UPt4Ge12 (Im-3): theory against experiment

Band gap
- calculated, r2SCAN meta-GGA: 0.00 eV
- experiment: 0 eV (filled skutterudite, a metal, no gap)